formula, symmetry, experiment, method, remark, total magnetic moment per atom [μB per atom]
Ba3ScRhBi4, P-4m2, -, DFT-r2SCAN, -, 0.00
KZnGaP2, I-4m2, -, DFT-r2SCAN, -, 0.00
Ca3LaMnBi5, P4/nmm, -, DFT-r2SCAN, -, 0.00
MoNi3As3, Pnma, -, r2SCAN+rVV10, -, 0.00
magnesium tin nitride (MgSnN2), R-3m, -, DFT-r2SCAN, -, 0.00
AgSnBr3, R3c, -, r2SCAN+rVV10, -, 0.00
CuWO3F2, P2_1/m, -, r2SCAN+U+rVV10, -, 0.00
Mn3SiBi2, P-1, -, r2SCAN+rVV10, -, 0.23
Nb5Rh4B6, Cc, -, DFT-r2SCAN, -, 0.00
Zn4InP5, P-3m1, -, r2SCAN+rVV10, -, 0.00
Ni4SbAs3, Pmmn, -, DFT-PBEsol, -, 0.00
ScCrC2, P6_3/mmc, -, DFT-r2SCAN, -, 0.00
MgSnSb2, P-42c, -, r2SCAN+rVV10, -, 0.00
BaPt2O5, P-1, -, DFT-r2SCAN, -, 0.00
ScInSe3, Fddd, -, r2SCAN+rVV10, -, 0.00
Th2CoNi9, Immm, -, DFT-r2SCAN, -, 0.32
Mn2Te2Se, P-1, -, r2SCAN+rVV10, -, 0.00
Al5Sb4P, P-4m2, -, r2SCAN+rVV10, -, 0.00
Fe3Ru3Ag, Pmm2, -, DFT-r2SCAN, the magnetic order is undecided, 1.17
K2LiIrH6, Fm-3m, -, DFT-r2SCAN, -, 0.00
WIr3Si4, Cm, -, DFT-r2SCAN, -, 0.00
YFe10Ge2, I4/mmm, -, DFT-r2SCAN, -, 2.00
NaBiO2, Fdd2, -, r2SCAN+rVV10, -, 0.00
Ti3Ga2, I4/mmm, -, DFT-r2SCAN, -, 0.00
SrLa5Ni2N6, P4/mmm, -, DFT-r2SCAN, the magnetic order is undecided, 0.00
CoCu2GeAs3, P2_1/c, -, r2SCAN+rVV10, -, 0.00
Ba5Ta2W2O13, Cmcm, -, DFT-r2SCAN, -, 0.00
GdIn3O6, P-3m1, -, DFT-r2SCAN, -, 0.00
La5Sb4P, R-3m, -, r2SCAN+rVV10, -, 0.00
La6Cr6O17, C2, -, r2SCAN+U, -, 0.00
Mn2CoGeN, P4/mmm, -, DFT-r2SCAN, the magnetic order is undecided, 0.30
YTiO3, Cc, "YTiO3 (phase not stated): saturation moment per atom = 0.168 μB (4.2 K, b and c are easy axes, magnetization)", r2SCAN+U, -, 0.00